{"compound": "K₂NaLiTe₂", "space_group": "P-4m2", "system": "neutral Na_Li center, 48-atom host supercell", "method": "DFT-r2SCAN", "mean outward relaxation of the nearest neighbours around the defect [Å]": 0.114, "maximum host-atom displacement [Å]": 0.114}
{"compound": "CsRbAuP", "space_group": "Ama2", "method": "DFT-PBEsol", "K_0 [GPa]": 20}
{"compound": "Bi2S2Te", "space_group": "Cm", "method": "r²SCAN+D3(BJ)", "calculated energy gap [eV]": 0.94}
{"compound": "Ba₂Au₃Sn₄Ge", "space_group": "P-4m2", "system": "neutral V_Sn center (site 2 of 3), 30-atom host supercell", "method": "DFT-PBEsol", "density of electronic states g(E) within roughly 0.4 eV on either side of the Fermi level [states/eV per atom]": 0.388}
{"compound": "HfTi2Al2", "space_group": "P4/mbm", "method": "MACE-MPA-0 (machine-learned potential)", "softest optical mode frequency at q = 0 (negative if unstable) [cm^-1]": 65.23}
{"compound": "CoPd6Zn", "space_group": "P4/mmm", "system": "neutral Zn vacancy, 32-atom cell", "method": "PBEsol+DMFT", "highest long-lived on-site d-electron moment in the paramagnetic (PM) phase [Bohr magnetons]": 1.899, "largest instantaneous d-shell magnetic moment [Bohr magnetons]": 1.994}
{"compound": "CuPtF₆", "space_group": "P-1", "system": "Cr_Cu center (site 1 of 2), 1/6 substitution", "method": "B3LYP", "remark": "doubtful", "calculated widest DOS gap near the Fermi level E_F [eV]": 1.565}
{"compound": "In₂Sn₅(100) surface", "space_group": "Immm", "system": "t_film = 6.7 Å", "method": "DFT-PBEsol", "nearest-neighbor distance averaged over all atoms [Å]": 3.066, "shortest interatomic distance [Å]": 3.013}
{"compound": "Ag2In2S3Se", "space_group": "C2", "system": "Al substituting for In, 1 in 12", "method": "DD-RSH-CAM", "calculated widest DOS gap near the Fermi level E_F [eV]": 1.848, "calculated E_LUMO − E_HOMO [eV]": 1.848}
{"compound": "Ra₂PdO₃(001) surface", "space_group": "Immm", "system": "t_film = 20.2 Å", "method": "PET-MAD-S 1.6 (machine-learned potential)", "γ_surf [J m⁻²]": 0.40}
{"compound": "Hf₅Si₄", "space_group": "P6₃/mcm", "system": "As_Si center (8-fold site), 6.25% As doping", "method": "DFT-HSE06", "density of electronic states g(E) within roughly 0.4 eV on either side of the Fermi level [states/eV per atom]": 0.307}
{"compound": "AuF2", "space_group": "Cmce", "method": "r²SCAN+D4", "density of electronic states g(E) within roughly 0.2 eV on either side of the Fermi level [states/eV per atom]": 0.449}
{"compound": "Ba₂SeTe(010) surface", "space_group": "Pmmn", "system": "t_film = 6.8 Å", "method": "DFT (LDA)", "remark": "doubtful: it includes the strain energy of another functional's geometry", "γ_surf [J m⁻²]": 0.38}
{"compound": "Ca₂MgAsBi", "space_group": "Cmc2₁", "method": "evGW@r²SCAN", "calculated energy gap [eV]": 1.78}
{"compound": "SrCuP", "space_group": "P-6m2", "system": "(11-20) surface, 18.2 Å film", "method": "PET-OMat-S (machine-learned potential)", "γ_surf [J m⁻²]": 0.87}
{"compound": "HfTiCr₄", "space_group": "F-43m", "system": "neutral Hf_Cr center, 24-atom cell, μ_i = μ_i(pure element)", "method": "MS-PBEl", "energy of formation [eV]": 1.39}
{"compound": "CoPt₂Pd(11-20) surface", "space_group": "R-3m", "system": "t_film = 8.1 Å", "method": "WC", "calculated energy gap [eV]": 0.00}
{"compound": "ScAlCl6", "space_group": "R3", "system": "sheet, 2 layers", "method": "DFT-r2SCAN", "conduction band minimum below the vacuum level [eV]": 4.04}
{"compound": "TaMo₃(110) surface", "space_group": "Fm-3m", "system": "t_film = 6.7 Å", "method": "DFT-HSE06", "density of electronic states g(E) within roughly 0.2 eV on either side of the Fermi level [states/eV per atom]": 0.845}
{"compound": "Ba₂TiSe₄", "system": "(100) slab, thickness: approx. 7 Å, indexing: ordered cell", "method": "DFT-HSE06", "calculated energy gap [eV]": 0.37}
{"compound": "Hf₆CN₂(11-20) surface", "space_group": "P-31m", "system": "t_film = 11.1 Å", "method": "DFT-HSE06", "remark": "doubtful: it includes the strain energy of another functional's geometry", "γ_surf [J m⁻²]": 2.65}
{"compound": "MgCd₇Ga", "space_group": "Fmm2", "method": "DFT-PBEsol", "K_0 [GPa]": 57}
{"compound": "sodalite-type Ca₄Al₆O₁₃", "system": "Ga_Al center, 1/12 substitution", "method": "DFT-HSE06", "calculated widest DOS gap near the Fermi level E_F [eV]": 5.470, "calculated E_LUMO − E_HOMO [eV]": 5.470}
{"compound": "In₃SnBi", "space_group": "C2/m", "method": "DFT-HSE06", "remark": "doubtful: it includes the strain energy of another functional's geometry", "formation energy from the elements [eV/atom]": 0.06}